Simulation summary

r²SCAN predicts that MgSn (P4/mmm, no. 123) has a shear modulus of 11 GPa and a Young's modulus of 31 GPa.